| Crystal | Space group | Case | Method | Remark | Result |
|---|---|---|---|---|---|
| Zr₈Co₂NiPt | P422, tetragonal | - | EAM (force field) | - | lowest optical phonon at the zone centre (negative if imaginary) 75.62 cm⁻¹ |
| MoF3 | R-3c | - | PBE0 | not the ground state | lowest optical phonon at the zone centre (negative if imaginary) 104.8 cm⁻¹ |
| Ti₃RuAl₃Sn₂ | P-62m, hexagonal | - | MACE-MPA-0 (machine-learned potential) | - | lowest optical phonon at the zone centre (negative if imaginary) 102.2 cm⁻¹ |
| Ga4Se3S2 | C2/m | - | r2SCAN meta-GGA | - | lowest optical phonon at the zone centre (negative if imaginary) 54.43 cm⁻¹ |
| LuZrSbO6 | P312 | - | r2SCAN meta-GGA | - | lowest optical phonon at the zone centre (negative if imaginary) 84.75 cm⁻¹; mean electronic relative permittivity 4.003; long-wavelength refractive index (mean over directions) 2.001; birefringence (extraordinary less ordinary index) -0.179 |
| TaCr2 | Fd-3m | +2% uniaxial strain along [111] | PET-OMAD-S (machine-learned potential) | - | lowest optical phonon at the zone centre (negative if imaginary) 140.5 cm⁻¹ |
| Fe3Al | Fm-3m | +2.4% biaxial strain in the (111) plane | MEAM (force field) | - | lowest optical phonon at the zone centre (negative if imaginary) 212.2 cm⁻¹ |
| RbAgAsCl6 | C2 | on the lattice of KAgAsCl6 | SevenNet-l3i5 (machine-learned potential) | - | lowest optical phonon at the zone centre (negative if imaginary) 10.56 cm⁻¹ |
| KNaSbH | P3m1, trigonal | - | r2SCAN meta-GGA | - | lowest optical phonon at the zone centre (negative if imaginary) 54.89 cm⁻¹; mean electronic relative permittivity 5.078; long-wavelength refractive index (mean over directions) 2.253 |
| VRuFe4 | F-43m | on the lattice of TaRuFe4 | r2SCAN meta-GGA | doubtful | lowest optical phonon at the zone centre (negative if imaginary) 95.83 cm⁻¹ |
| NbO₂At | Cmcm, orthorhombic | - | rVV10 | - | lowest optical phonon at the zone centre (negative if imaginary) -114.8 cm⁻¹ |
| rocksalt zinc oxide | - | uniaxial ε_[001] = +1%, ε⊥ = 0 | DFT (PBEsol) | - | lowest optical phonon at the zone centre (negative if imaginary) 200.5 cm⁻¹ |
| CuAl | Pnma | on the lattice of AuAl | HSE06 hybrid DFT | - | lowest optical phonon at the zone centre (negative if imaginary) 45.17 cm⁻¹ |
| Cd3Sn2SeTe4 | I4mm | on the lattice of Pb3Sn2SeTe4 | r2SCAN meta-GGA | doubtful: a control may not isolate what it is meant to, or may not be quite as described | lowest optical phonon at the zone centre (negative if imaginary) -75.75 cm⁻¹ |
| GeSbS3 | R-3 | on the lattice of GeSbSe3 | rVV10 | - | lowest optical phonon at the zone centre (negative if imaginary) 44.69 cm⁻¹ |
| HfV3Si2C6 | P3m1 | - | MACE-MPA-0 (machine-learned potential) | - | lowest optical phonon at the zone centre (negative if imaginary) 27.31 cm⁻¹ |
| defect chalcopyrite manganese thiogallate | - | - | DFT (PBEsol) | - | lowest optical phonon at the zone centre (negative if imaginary) 99.30 cm⁻¹ |
| 2H-tungsten diselenide | P6₃/mmc, hexagonal | +1.2% shear deformation between [11-20] and [1-100] | rVV10 | - | lowest optical phonon at the zone centre (negative if imaginary) 20.51 cm⁻¹ |
| K₂CaCdSb₂ | P-4m2, tetragonal | uniaxial ε_[100] = +2.4%, ε⊥ = 0 | PET-MAD-S 1.6 (machine-learned potential) | - | lowest optical phonon at the zone centre (negative if imaginary) 65.59 cm⁻¹ |
| SrAgO2 | P4/mmm | -0.8% uniaxial strain along [001] | DFT-LDA | - | lowest optical phonon at the zone centre (negative if imaginary) 83.06 cm⁻¹ |
| Ti3Mo3IrCu | R3 | - | DFT (PBEsol) | - | lowest optical phonon at the zone centre (negative if imaginary) 116.2 cm⁻¹; resistivity from phonons at 300 K (in the basal plane) 97.88 μΩ cm; resistivity from phonons at 300 K (along c) 73.15 μΩ cm; electron-phonon coupling constant λ 0.600; electrons' mean free path at 300 K 2.134 nm |
| BAl2PAs2 | I-4m2 | - | DFT (PBEsol) | - | lowest optical phonon at the zone centre (negative if imaginary) 102.7 cm⁻¹ |
| LiBSnO₄ | I-4, tetragonal | - | optPBE-vdW | - | lowest optical phonon at the zone centre (negative if imaginary) 193.2 cm⁻¹ |
| In3PSb2 | Imm2 | - | DFT-LDA | - | lowest optical phonon at the zone centre (negative if imaginary) 40.91 cm⁻¹ |